Computed values

hexagonal InGaO3 in P63/mmc, at 3 GPa by GGA-PBEsol → lowest ω<sub>opt</sub>(Γ) (< 0 if imaginary) 83.92 1/cm
trigonal AlLiS<sub>2</sub> in P3m1, -3% biaxial strain in the (0001) plane by WC → lowest ω<sub>opt</sub>(Γ) (< 0 if imaginary) 63.92 1/cm
tetragonal ordered Rb<sub>0.5</sub>Li<sub>0.5</sub>Au in P4/mmm by PET-MAD-S 1.6 (machine-learned potential) → lowest ω<sub>opt</sub>(Γ) (< 0 if imaginary) 44.63 1/cm
VFeSb in F-43m by LDA → lowest ω<sub>opt</sub>(Γ) (< 0 if imaginary) 230.3 1/cm
tetragonal PbTiO3 in P4mm, -2.25% uniaxial strain along [001], other dimensions held by GGA-PBE → lowest ω<sub>opt</sub>(Γ) (< 0 if imaginary) 96.92 1/cm, average electronic part of the relative permittivity 6.312, isotropically averaged refractive index n(λ → ∞) 2.512, Δn (n<sub>e</sub> − n<sub>o</sub>) -0.078 [experiment: unstrained PbTiO3 (P4mm): electronic permittivity 6.25; unstrained PbTiO3 (tetragonal, P4mm): refractive index 2.75 (at 589 nm)]
HgMn2SeTe2 in P3m1 by SevenNet-l3i5 (machine-learned potential) (remark: not the ground state) → lowest ω<sub>opt</sub>(Γ) (< 0 if imaginary) 24.50 1/cm
MgPbSe2 in R-3m by MACE-MPA-0 (machine-learned potential) → lowest ω<sub>opt</sub>(Γ) (< 0 if imaginary) 56.44 1/cm
Al3In in Pm-3m, +1.5% biaxial strain in the (111) plane by GGA-PBE → lowest ω<sub>opt</sub>(Γ) (< 0 if imaginary) 61.68 1/cm
rhombohedral Ge<sub>7</sub>C in R3 by GFN1-xTB (tight binding) → lowest ω<sub>opt</sub>(Γ) (< 0 if imaginary) 76.27 1/cm
HfMoCN in R3m by SevenNet-0 (machine-learned potential) → lowest ω<sub>opt</sub>(Γ) (< 0 if imaginary) 60.96 1/cm
trigonal GaAl<sub>5</sub>P<sub>6</sub> in P31m, +1.6% biaxial strain in the (0001) plane, other dimensions held by PET-MAD-S 1.6 (machine-learned potential) → lowest ω<sub>opt</sub>(Γ) (< 0 if imaginary) 105.9 1/cm
cubic AlCo<sub>2</sub>V in Fm-3m by r²SCAN → lowest ω<sub>opt</sub>(Γ) (< 0 if imaginary) 238.8 1/cm